Fe<sub>2</sub>Ni<sub>2</sub>N (Cmmm, No. 65) was studied in DFT (LDA), where its calculated band gap equals 0.0 eV.

Re<sub>3</sub>Al (Cmcm, No. 63) was studied in DFT-PBEsol, where its formation enthalpy equals 0.0 eV per atom.

Within DFT-PBE, Fe<sub>3</sub>C<sub>2</sub> (I4/mmm, No. 139) (+1.5% biaxial strain in the (001) plane, other dimensions held) is found to have a mean nearest-neighbor separation of 1.888 Å, a shortest center-to-vertex distance in the Fe coordination polyhedron of 1.868 Å and a longest center-to-vertex distance in the Fe coordination polyhedron of 2.025 Å.

open-framework Si (Si24) (Cmcm) was studied in B3LYP, where its calculated band gap equals 1.7 eV. When it is measured, the band gap is 1.3 eV (open-framework Si24, quasidirect).

Within BLYP, lithium niobate-type TiFeO<sub>3</sub> (remark: not the ground state; doubtful) is found to have an electronic DOS in a window of about ±0.2 eV centered on the Fermi energy of 0.459 states/eV per atom and a spin polarization around the Fermi energy of -100 %.

Within DFT-PBEsol, Fe<sub>3</sub>Rh<sub>4</sub>In (Pmmm, No. 47) is found to have an atomic volume of 14 Å³/atom.

Within DFT-PBEsol, ordered W<sub>0.75</sub>Mo<sub>0.25</sub>Si<sub>2</sub> (P2/m, No. 10) (+1.6% uniaxial strain along [001]) is found to have a longest center-to-vertex distance in the W coordination polyhedron of 2.651 Å and a mean transverse strain ε<sub>trans</sub> of -0.237 %.

simple cubic Sn was studied in DFT-PBEsol (remark: doubtful), where its electronic DOS in a window of about ±0.2 eV centered on the Fermi energy equals 0.569 states/eV per atom.

Within PBE+D3(BJ), ordered CdSe<sub>0.5</sub>Te<sub>0.5</sub> (R3m, No. 160) is found to have a Hill-averaged shear modulus G<sub>H</sub> of 11.64 GPa, an E<sub>VRH</sub> of 32.26 GPa, a relative total energy (P3m1 phase taken as zero) of -1.60 meV per atom, a Poisson's ratio from the Hill-averaged bulk and shear moduli of 0.386 and an isotropic aggregate V<sub>P</sub> of 3.298 km/s.

Within SevenNet-l3i5 (machine-learned potential), Hf<sub>2</sub>Ta<sub>2</sub>NbC<sub>5</sub> (R-3m, No. 166) (+2% biaxial strain in the (0001) plane) is found to have a strain energy of 14.04 meV per atom and an avg. in-plane stress (+ = tension) of 9.372 GPa.

BaYCu<sub>2</sub>O<sub>5</sub> (P4/mmm, No. 123) was studied in DFT-PBE, where its atomic volume equals 13 Å³/atom.

La<sub>2</sub>RuAlO<sub>6</sub> (P4/mmm, No. 123) was studied in SevenNet-0 (machine-learned potential), where its Hill-averaged shear modulus G<sub>H</sub> equals 58.83 GPa, its E<sub>VRH</sub> equals 160.6 GPa, its C<sub>11</sub> equals 306.8 GPa, its C<sub>12</sub> equals 164.5 GPa, its C<sub>13</sub> equals 134.5 GPa and its C<sub>33</sub> equals 301.2 GPa.